| Compound | Case | Method | Remark | Core-level Zn 2p binding-energy shift (relative to its element's mean in the defect-free film) [eV] |
|---|---|---|---|---|
| non-crystalline InGaZnO4 | Zn atom (with a share of the trapped electrons; neighbours O at 1.91, 2.04 and 2.12 Å; nearest metal In at 2.48 Å; 2.24 Å from the defect) at interstitial H (charge -1; as a hydroxyl; nearest metals Zn at 2.2 Å, Zn at 2.4 Å, In at 2.8 Å, Ga at 2.9 Å and Zn at 3.1 Å) | LAK ΔSCF on r2SCAN geometries | not checked against measurements; a learned potential made the glass; metals trap two of the electrons, and in HSE06 such forms are almost never as stable as charge +1; includes a lasting rearrangement of the glass; without the cell's charged background, about 0.2 eV higher per unit of positive charge | -0.07 |
| amorphous In-Ga-Zn oxide (In:Ga:Zn = 5:1:6) | Zn atom (neighbours O at 1.95, 1.99, 2.02 and 2.04 Å; nearest metal Ga at 3.11 Å), defect-free, quenched sample 4 | HSE06 ΔSCF on r2SCAN geometries | not checked against measurements; a learned potential made the glass | -0.28 |